Calculated properties

Ir2NaSi2 (I4/mmm) was studied in r²SCAN, where its modulus of rigidity (G) equals 65 GPa and its elastic modulus (E) equals 170 GPa.
Within r²SCAN, the Zr4SiN2 (023) surface (Cmcm) is found to have a surface formation energy of 1.93 J m⁻².